Simulation summary

When triclinic ordered PbHf0.5Zr0.5O3 (space group P1) (pressure: 1.5 GPa) is calculated with GGA-PBEsol, the longest Zr–neighbour distance in the first coordination sphere is 2.221 angstrom and the ΔV/V is -1.367 %.
We ran r²SCAN on orthorhombic CNZr4 (space group Cmmm) (-2% (010) biaxial strain) and found that its longest Zr–neighbour distance in the first coordination sphere is 2.313 angstrom and its out-of-plane strain normal to (010) is 1.247 %.
We ran HSE06 on Rb2ZrCl2I4 (space group C2/m) (+0.5% biaxial strain in the (001) plane) and found that its longest Zr–neighbour distance in the first coordination sphere is 2.435 angstrom and its out-of-plane strain normal to (001) is -0.553 %.
When monoclinic ordered Hf0.5Zr0.5V5 (space group C2/m) (-1.6% (001) biaxial strain) is calculated with r²SCAN, the longest Zr–neighbour distance in the first coordination sphere is 3.131 angstrom and the out-of-plane strain normal to (001) is 2.347 %.
We ran r²SCAN on monoclinic Ba2LaO6Zr (space group C2/m) (pressure: 12 GPa) and found that its longest Zr–neighbour distance in the first coordination sphere is 2.060 angstrom and its ΔV/V is -8.765 %.
We ran rVV10 on TiZr2S2Se4 (space group C2/m) (+0.75% biaxial strain in the (010) plane) and found that its longest Zr–neighbour distance in the first coordination sphere is 2.721 angstrom and its out-of-plane strain normal to (010) is -0.240 %.
We ran r²SCAN on beta-zirconium monosilicide (+2.4% strain applied along the [010] axis) and found that its longest Zr–neighbour distance in the first coordination sphere is 2.950 angstrom and its average transverse strain is -0.426 %.
When BaZrF6 (space group Cmme) is calculated with HSE06, the longest Zr–neighbour distance in the first coordination sphere is 2.236 angstrom.
When orthorhombic ordered Hf0.2Zr0.8 (space group Immm) (-1% (010) biaxial strain) is calculated with r²SCAN, the longest Zr–neighbour distance in the first coordination sphere is 3.315 angstrom and the out-of-plane strain normal to (010) is 0.635 %.
We ran HSE06+D3 on ZrS3 (space group P21/m) (-1% uniaxial strain along [100]) and found that its longest Zr–neighbour distance in the first coordination sphere is 2.696 angstrom and its average transverse strain is 0.211 %.
When monoclinic ordered Zr0.5Ti0.5Te2 (space group P2/m) (-2% strain applied along the [001] axis) is calculated with r2SCAN+D3(BJ), the longest Zr–neighbour distance in the first coordination sphere is 2.878 angstrom and the average transverse strain is 0.440 %.
When monoclinic S2Se4Sn2Zr (space group C2/m) (pressure: 0.5 GPa) is calculated with r2SCAN+D3(BJ), the longest Zr–neighbour distance in the first coordination sphere is 2.733 angstrom and the ΔV/V is -1.796 %.